Simulation summary

crystal & symmetry & theory & density of states at the Fermi level [per eV per atom] \\
\hline
NiCuAl & P63/mmc & r2SCAN meta-GGA & 0.40 \\